Calculated properties

* amorphous SiO2 with 4.1 OH per nm², MoF6 adsorbed on a full inhibitor layer of bis(dimethylamino)dimethylsilane (bound by SiMe2(NMe2)2 + H* → SiC4H12N* + C2H7N; 2.1 per nm²), less one molecule per cell,, 1.45 nm² cell: transition-state theory on optB88-vdW//r²SCAN+rVV10 (remark: not checked against measurements; its electronic state is in doubt; one patch of a glass that a learned potential made; the reference layer relaxed to a lower form; the slab has a lower form; with estimated vibrations) Arrhenius E_des for intact molecular desorption at 400 °C 0.47 eV, log10 of the molecular desorption rate constant in s⁻¹ at 250 °C 10.8, log10 of the molecular desorption rate constant in s⁻¹ at 400 °C 11.8, log10 of the molecular desorption rate constant in s⁻¹ at 550 °C 12.4